Simulation summary

compound  case  theory  remark  harmonic wavenumber [cm-1]
α-cristobalite SiO2(101) with 4.9 single silanols per nm²  gain peak (mostly the O-H stretch of weakly hydrogen-bonded OH bonded to Si; the lower in wavenumber of 2 such) in the infrared difference spectrum (after less before, reacting groups only, field normal to the surface, 20 cm-1 line width) of the step O-SiMe3* + BCl3 → O-BCl2* + SiMe3Cl (earlier: SiMe3(NMe2) binds at O-H and loses NMe2 as HNMe2), 1.6 nm² cell  r2SCAN+rVV10  such values missed their lab check in r2SCAN+rVV10; the product may have lower forms  3738